Calculated properties

Compound & Symmetry & Method & avg. distance from Cd to its 4 NNs [angstrom] \\
\hline
Mg2Zn5CdO8 & P1 & r2SCAN & 2.174 \\